DFT results

We ran optB88-vdW//r2SCAN+rVV10 on the reaction [C2H2N3]* + Mo(CO)6 → [C2H2N3]Mo(CO)5* + CO at a full inhibitor layer of 1,2,4-triazole (bound by triazole + OH* → C2H2N3* + H2O; 3.4 per nm²), less one molecule per cell, on amorphous SiO$_{2}$ surface bearing 4.1 OH groups per nm² (1.45 nm² cell) (remark: not checked against measurements; from a constrained structure, not a true saddle; one patch of a glass that a learned potential made; the slab has a lower form) and found that its transition-state energy (relative to the separated reactants) is 0.56 eV and its activation barrier (from the adsorbed state) is 1.41 eV.